[DFT (PBE)] InAlAsSb (R3m): heat of formation = -0.2 eV/atom
[DFT (PBE)] KLi2AuO2 (I4mm): average volume per atom = 15 Å³ per atom
[PET-OMat-S (machine-learned potential)] CaZrNi4Ge4 (C2/m): shear modulus (VRH average) = 44.25 GPa, Young's modulus (Voigt–Reuss–Hill average) = 118.3 GPa
[PET-OMAD-S (machine-learned potential)] ScCdGe (P63mc) (remark: without LO-TO splitting): highest optical phonon frequency at Γ = 232 1/cm
[DFT (PBE)] Rb2Pd3Se4 (Fddd): directional harmonic mean hole mass ⟨1/m_h*⟩⁻¹ = 1.750 m_0
[DFT (PBE)] SnSi2C3 (P3m1) (remark: without LO-TO splitting): highest optical phonon frequency at Γ = 855 1/cm
[DFT (PBEsol)] half-Heusler TaFeSb (F-43m): single-crystal elastic constant C44 = 83.42 GPa, Voigt-Reuss-Hill Poisson ratio ν_VRH = 0.284, speed of sound (longitudinal, polycrystalline) = 5.256 km/s, polycrystalline transverse sound velocity = 2.887 km/s, elastic Debye temperature θ_D = 372.5 K
[SCAN] ScGe2SbSe5 (P3m1): computed band gap E_g = 0.7 eV